## α-cristobalite SiO2(101) slab bearing 4.9 single silanols (≡Si-OH) per square nanometer of surface, band of the antisymmetric Si-O stretch of O bonded to two Si (one mode per cell) at the reacting site before the step O-SiMe3* + SiH2(NEt2)2 → O-SiH2(NEt2)* + SiMe3(NEt2) (earlier: SiMe3(NMe2) binds at O-H and loses NMe2 as HNMe2), 1.6 nm² cell
rev-vdW-DF2 results
remark: such values missed their lab check in r2SCAN+rVV10
harmonic wavenumber: 1041 cm-1